Computed values

DFT-r2SCAN gives Si75H20N5 glass (ρ = 2.348 g/cm³) (remark: a learned potential made the glass) a static dielectric constant of 14.6.
DFT-r2SCAN predicts that (HfO2)0.52(SrO)0.19(SiO2)0.18(ZrO2)0.11 glass (remark: a learned potential made the glass) has a static dielectric constant of 13.2.
r2SCAN+rVV10 predicts that amorphous C70Si30 at 2.266 g/cm³ (remark: a learned potential made the glass) has a Young's modulus of 167 GPa, a mean coordination of 3.39, a mean bond length of 1.754 Å, a formation energy of 0.518 eV/atom and a pressure of -2.8 GPa.
DFT-r2SCAN gives (La2O3)0.342(TiO2)0.309(ZrO2)0.282(SrO)0.067 glass (remark: a learned potential made the glass) a static dielectric constant of 23.8.
r2SCAN with HSE06's shift predicts that amorphous Al84Nb16 oxide (remark: a learned potential made the glass) has a theoretical Tauc gap of 4.55 eV and a refractive index at 633 nm of 1.822.
r2SCAN+rVV10 gives a-SnO$_2$–ZnO–In$_2$O$_3$–MgO (40.9 mol% SnO$_2$, 33.1 mol% ZnO, 10.5 mol% In$_2$O$_3$, 15.5 mol% MgO) (remark: a learned potential made the glass) a density of 6.127 g/cm³, a Young's modulus of 123 GPa, a mean coordination of the cations of 5.32, a mean bond length of 2.072 Å and a formation energy of -1.86 eV/atom.
r2SCAN with HSE06's shift gives Ge24Si10Te25Se41 glass (at.%) (remark: a learned potential made the glass) a refractive index at 1550 nm of 2.969.
DFT-r2SCAN predicts that Ge40As22Te38 glass (at.%) (remark: a learned potential made the glass) has a static dielectric constant of 27.3.
DFT-r2SCAN gives a-Ga$_2$O$_3$-SnO$_2$-In$_2$O$_3$ (molar ratio 29.5:48.5:22) (remark: a learned potential made the glass) a static dielectric constant of 13.7.
DFT-r2SCAN gives (In2O3)0.518(Ga2O3)0.268(SnO2)0.214 glass (remark: a learned potential made the glass) a static dielectric constant of 14.6.
r2SCAN with HSE06's shift predicts that Si75H25 glass (ρ = 1.947 g/cm³) (remark: a learned potential made the glass; this method failed a lab check: refractive index) has a refractive index at 633 nm of 3.499.
r2SCAN with HSE06's shift predicts that As23Se37S40 glass (at.%) (remark: a learned potential made the glass) has a refractive index at 1550 nm of 2.512.
r2SCAN with HSE06's shift gives (In2O3)0.253(SiO2)0.356(SnO2)0.274(Ga2O3)0.116 glass (remark: a learned potential made the glass) a theoretical Tauc gap of 2.95 eV and a refractive index at 633 nm of 1.903.
a learned potential predicts that (Al2O3)0.333(SiO2)0.667 glass has a density of 2.465 g/cm³, a number density of 73.51 atoms/nm³ and a mean coordination of the cations of 4.15.
r2SCAN with HSE06's shift gives (In2O3)0.45(SiO2)0.333(Al2O3)0.133(Ga2O3)0.083 glass (remark: a learned potential made the glass) a theoretical Tauc gap of 3.09 eV and a refractive index at 633 nm of 1.877.
r2SCAN with HSE06's shift gives (HfO2)0.596(Al2O3)0.17(ZrO2)0.234 glass (remark: a learned potential made the glass) a theoretical Tauc gap of 5.37 eV and a refractive index at 633 nm of 2.016.
r2SCAN with HSE06's shift gives Sb40Te45S15 glass (at.%) (remark: a learned potential made the glass; this method failed a lab check: Tauc gap, between like materials) a theoretical Tauc gap of 0.738 eV.
r2SCAN with HSE06's shift gives Si$_{0.65}$Y$_{0.21}$Ca$_{0.14}$O$_{1.03}$N$_{0.48}$ glass (remark: a learned potential made the glass) a theoretical Tauc gap of 4.92 eV and a refractive index at 633 nm of 1.811.
DFT-r2SCAN predicts that As47Se53 glass (at.%) (remark: a learned potential made the glass) has a static dielectric constant of 10.9.
r2SCAN with HSE06's shift gives amorphous As41Se46S13 (remark: a learned potential made the glass) a refractive index at 1550 nm of 2.771.
DFT-r2SCAN gives Si0.58Al0.33Sr0.09O1.122N0.415 glass (remark: a learned potential made the glass) a static dielectric constant of 7.82.
DFT-r2SCAN gives Zr0.56Hf0.44O0.8N0.8 glass (remark: a learned potential made the glass) a static dielectric constant of 28.4.
r2SCAN+rVV10 predicts that amorphous Hf87Si13 oxynitride with 31% N (remark: a learned potential made the glass) has a density of 9.174 g/cm³, a Young's modulus of 166 GPa, a mean coordination of the cations of 5.92, a mean bond length of 2.092 Å and a formation energy of -2.97 eV/atom.
DFT-r2SCAN predicts that (SiO2)0.75(Al2O3)0.175(La2O3)0.075 glass (remark: a learned potential made the glass) has a formation energy of -3.07 eV/atom.
r2SCAN+rVV10 gives (In2O3)0.25(SnO2)0.325(MgO)0.3(WO3)0.125 glass (remark: a learned potential made the glass) a density of 6.207 g/cm³, a Young's modulus of 105 GPa, a mean coordination of the cations of 5.56, a mean bond length of 2.079 Å and a formation energy of -2.06 eV/atom.
r2SCAN+rVV10 gives (In2O3)0.362(SnO2)0.462(Ga2O3)0.115(Al2O3)0.062 glass (remark: a learned potential made the glass) a density of 6.335 g/cm³, a Young's modulus of 118 GPa, a mean coordination of the cations of 5.48, a mean bond length of 2.074 Å and a formation energy of -1.91 eV/atom.
r2SCAN+rVV10 gives (Al2O3)0.278(B2O3)0.214(SiO2)0.413(Y2O3)0.095 glass (remark: a learned potential made the glass) a density of 2.860 g/cm³, a Young's modulus of 79.3 GPa, a mean coordination of the cations of 4.16, a mean bond length of 1.766 Å and a formation energy of -3.03 eV/atom.
r2SCAN+rVV10 gives (HfO2)0.639(SiO2)0.196(MgO)0.134(Al2O3)0.031 glass (remark: a learned potential made the glass) a density of 7.254 g/cm³, a Young's modulus of 128 GPa, a mean coordination of the cations of 5.64, a mean bond length of 2.015 Å and a formation energy of -3.46 eV/atom.
r2SCAN+D3 gives Ge39Se61 glass (at.%) (remark: a learned potential made the glass) a formation energy of -0.180 eV/atom.
r2SCAN with HSE06's shift predicts that Al0.63Si0.37O0.723N0.641 glass (remark: a learned potential made the glass) has a theoretical Tauc gap of 4.82 eV and a refractive index at 633 nm of 1.844.
DFT-HSE06 predicts that Sb17Te83 glass (at.%) (remark: a learned potential made the glass) has a theoretical gap without tail states of 1.03 eV.
DFT-r2SCAN predicts that Zr61N39 glass (at.%) (remark: a learned potential made the glass) has a density of 6.445 g/cm³, a mean coordination of 9.93, a mean bond length of 2.795 Å and a formation energy of -1.25 eV/atom.